Calculated properties

Ba3AgSbO6 (R-3c) by r²SCAN -> volume 16.9 Å³ per atom